With DFT-r2SCAN, we obtain for the (010) surface of orthorhombic Hg2Ru6Ta11 (space group Cmmm) an electron work function of 3.86 eV.
With DFT-r2SCAN, we obtain for the (114) surface of orthorhombic W2TiB4 (space group Immm) an electron work function of 4.41 eV.
Calculations on the (101) surface of Pd4AgHg3 (space group Cmmm) with DFT-r2SCAN yield an electron work function of 4.64 eV.
With DFT-r2SCAN, we obtain for the (211) surface of Pt5Ga3 (space group Pmma) an electron work function of 4.91 eV.
Calculations on the (111) surface of orthorhombic NbTa (space group Cmmm) with DFT-r2SCAN yield an electron work function of 4.70 eV.
Calculations on the (0001) surface of rhombohedral Cr3Al4Te10 (space group R3m) with r²SCAN+rVV10 yield an electron work function of 3.93 eV.
With DFT-r2SCAN, we obtain for the (11-20) surface of Ni3Sn-type AlLa3 an electron work function of 2.58 eV.
Calculations on the (0001) surface of hexagonal Mo2Zr5Ge2C6 (space group P63/mmc) with DFT (LDA) yield an electron work function of 5.59 eV.
With DFT-r2SCAN, we obtain for the (112) surface of HfCuSi (space group Pnma) an electron work function of 4.32 eV.
With r²SCAN+rVV10, we obtain for the (110) surface of alpha-Rh2As an electron work function of 4.80 eV.
Calculations on the (111) surface of cubic Sn7Co3 (space group Im-3m) (no spin) with DFT-r2SCAN yield an electron work function of 4.24 eV.
With DFT-r2SCAN, we obtain for the (110) surface of Ru3Rh (space group P21/m) an electron work function of 4.87 eV.
With r²SCAN+rVV10, we obtain for the (110) surface of cubic La3CBi (space group Pm-3m) an electron work function of 2.49 eV.
Calculations on the (100) surface of orthorhombic NiAcC2 (space group Amm2) (no spin) with DFT-PBEsol yield an electron work function of 2.55 eV.
Calculations on the (101) surface of tetragonal IrNiLaAs2 (space group P4/nmm) (no spin) with DFT-r2SCAN yield an electron work function of 4.41 eV.
With DFT-r2SCAN, we obtain for the (131) surface of orthorhombic RuPdO4 (space group Cmmm) an electron work function of 6.18 eV.
Calculations on the (0001) surface of trigonal Ti3O (space group P-31c) with r²SCAN+rVV10 yield an electron work function of 4.67 eV.
Calculations on the (11-20) surface of hexagonal Al3RuLu2 (space group P63/mmc) with DFT-r2SCAN yield an electron work function of 3.84 eV.
With DFT-PBEsol, we obtain for the (11-23) surface of hexagonal Ni2In (space group P63/mmc) (no spin) an electron work function of 4.43 eV.
Calculations on the (20-25) surface of rhombohedral Pd6Ba2Si (space group R-3m) with DFT-r2SCAN yield an electron work function of 3.40 eV.
Calculations on the (11-20) surface of Fe5Co4Si (space group R-3m) with DFT-r2SCAN yield an electron work function of 4.85 eV.
With DFT-r2SCAN, we obtain for the (001) surface of tetragonal PdZrSc (space group P4/nmm) an electron work function of 3.54 eV.
Calculations on the (001) surface of Sr2CoO4 (space group I4/mmm) with DFT-r2SCAN yield an electron work function of 3.12 eV.
Calculations on the (2-1-12) surface of trigonal Nb10Ge7 (space group P-31m) with DFT-r2SCAN yield an electron work function of 4.19 eV.